{"formula": "K4NiPd3O8", "sg": "C2/m", "xc": "HSE", "highest Ni on-site moment magnitude within atom-centered spheres [μB]": 1.71}
{"formula": "Zr2Fe3Al", "sg": "R-3m", "xc": "r²SCAN", "magnetic moment per atom [μB/atom]": 0.00}
{"formula": "BaSrAl₄O₈", "sg": "Imm2", "xc": "r²SCAN", "shear elastic modulus [GPa]": 53.1, "Young's modulus [GPa]": 133, "ν": 0.26, "density ρ [g cm⁻³]": 3.95, "B [GPa]": 90.0, "universal anisotropy factor AU": 0.08}
{"formula": "RbSrDyCl6", "sg": "P-31c", "xc": "HSE", "remark": "4f levels left out", "theoretical direct gap Eg^dir [eV]": 6.97}